## In3AlN2SbP (space group #8)
HSE06 hybrid DFT results
N(E) within ~0.4 eV of EF: 0.058 states/eV per atom

## Ta4ZrNbC2N4 (space group #8)
r2SCAN+SOC results
N(E) within ~0.4 eV of EF: 0.319 states/eV per atom

## HfZrTi2Ta4Ge4 (space group #38), at a pressure of 8 GPa
HSE06 hybrid DFT results
N(E) within ~0.4 eV of EF: 0.389 states/eV per atom

## Hf4NbMo (space group Cmmm)
r2SCAN meta-GGA results
N(E) within ~0.4 eV of EF: 1.031 states/eV per atom
maximum phonon frequency at Γ (simulation cell): 212.2 cm^-1
mixing energy relative to Hf5Mo and Nb5Mo in the Cmmm structure: 75.01 meV/atom

## Ba3Sc2O7 (space group #139)
DFT (PBEsol) results
N(E) within ~0.4 eV of EF: 0.931 states/eV per atom
isotropic shear modulus μ (Hill approximation): 51.46 GPa
Hill Young's modulus EH: 133.3 GPa
C11: 204.6 GPa
C12: 59.51 GPa
C13: 65.24 GPa

## LaRhSi3 (space group #42)
r2SCAN+rVV10 results
N(E) within ~0.4 eV of EF: 0.315 states/eV per atom

## TaTi2Co9 (space group #164)
PBEsol+SOC results
N(E) within ~0.4 eV of EF: 1.360 states/eV per atom

## Al6GaN3As4 (space group R3m)
DFT (PBEsol) results
N(E) within ~0.4 eV of EF: 0.113 states/eV per atom

## WAl5 (space group P6322)
MS2 results
N(E) within ~0.4 eV of EF: 0.179 states/eV per atom

## In3N2P (space group P3m1), +3% uniaxial strain along [11-20], other dimensions held
DFT (PBEsol) results
N(E) within ~0.4 eV of EF: 0.077 states/eV per atom
ΔE vs. the undeformed cell: 7.595 meV/atom
longitudinal stress in uniaxial tension (+) or compression (−): 4.273 GPa

## Nb3MoS5Se3 (space group P3m1)
GFN1-xTB (tight binding) results
remark: doubtful: it relaxed to a cell whose proportions differ from the given one's by over 8%
N(E) within ~0.4 eV of EF: 0.793 states/eV per atom

## Cr8Al3B (space group #89), in the W8Al3B lattice
LAK results
N(E) within ~0.4 eV of EF: 0.751 states/eV per atom